Calculated properties

Task: estimate the r²SCAN result for orthorhombic LiCa2Pt2 [Immm].
Answer: phonon-limited resistivity at 300 K 7.9 μΩ cm

Q: What does GGA-PBEsol give for HfTaH4 [P4/mmm]?
A: The phonon-limited resistivity at 300 K is 23.6 μΩ cm.

Task: estimate the r²SCAN result for cubic RuRhAl2 [Fm-3m].
Answer: phonon-limited resistivity at 300 K 2.7 μΩ cm

Q: What does GGA-PBEsol give for cubic Pd4Cu3Zn [Im-3m]?
A: The phonon-limited resistivity at 300 K is 2.9 μΩ cm.

Task: estimate the GGA-PBEsol result for CaRu2Si2 [I4/mmm].
Answer: phonon-limited resistivity at 300 K 18.6 μΩ cm

Task: estimate the GGA-PBEsol result for tetragonal Ti2TcB2 [P4/mbm].
Answer: phonon-limited resistivity at 300 K 9.7 μΩ cm

Task: estimate the r²SCAN result for Pd3AuTl2Se [P4/nmm].
Answer: phonon-limited resistivity at 300 K 73.7 μΩ cm

Q: What does GGA-PBEsol give for rhombohedral Zr4TlC3 [R-3m]?
A: The phonon-limited resistivity at 300 K is 19.6 μΩ cm.

Q: What does r²SCAN give for LiNiSb [F-43m]?
A: The phonon-limited resistivity at 300 K is 8.7 μΩ cm.

Task: estimate the GGA-PBEsol result for BaAuGe [Imm2].
Answer: phonon-limited resistivity at 300 K 46.6 μΩ cm

Task: estimate the GGA-PBEsol result for rhombohedral Li2MgIrSi [R3m].
Answer: phonon-limited resistivity at 300 K 10.9 μΩ cm

Task: estimate the GGA-PBEsol result for tetragonal CaSnAs [P4/nmm].
Answer: phonon-limited resistivity at 300 K 27.0 μΩ cm

Task: estimate the r²SCAN result for rhombohedral Sc2PS [R-3m].
Answer: phonon-limited resistivity at 300 K 15.0 μΩ cm

Task: estimate the r²SCAN result for YNiGa4 [Cmcm].
Answer: phonon-limited resistivity at 300 K 22.0 μΩ cm

Task: estimate the GGA-PBEsol result for tetragonal CaGa2Al2 [I4/mmm].
Answer: phonon-limited resistivity at 300 K 22.1 μΩ cm

Task: estimate the GGA-PBEsol result for KSc3Bi2Te2 [R-3m].
Answer: phonon-limited resistivity at 300 K 53.7 μΩ cm

Q: What does GGA-PBEsol give for tetragonal HfGeSe [P4/nmm]?
A: The phonon-limited resistivity at 300 K is 19.3 μΩ cm.

Q: What does r²SCAN give for HoB2 [P6/mmm]?
A: The phonon-limited resistivity at 300 K is 14.1 μΩ cm.

Task: estimate the r²SCAN result for Zr4InC2S [P-6m2].
Answer: phonon-limited resistivity at 300 K 19.7 μΩ cm

Q: What does r²SCAN give for tetragonal PrPd4Ag5 [P4/mmm]?
A: The phonon-limited resistivity at 300 K is 8.4 μΩ cm.

Q: What does GGA-PBEsol give for NaCl-type thorium monoarsenide?
A: The phonon-limited resistivity at 300 K is 14.2 μΩ cm.

Q: What does r²SCAN give for tetragonal Pd5Cu2In [P4/mmm]?
A: The phonon-limited resistivity at 300 K is 6.7 μΩ cm.

Q: What does r²SCAN give for cubic Ti2MoIr [Fm-3m]?
A: The phonon-limited resistivity at 300 K is 19.0 μΩ cm.

Task: estimate the r²SCAN result for tetragonal Y2RhH2 [I4/mmm].
Answer: phonon-limited resistivity at 300 K 11.6 μΩ cm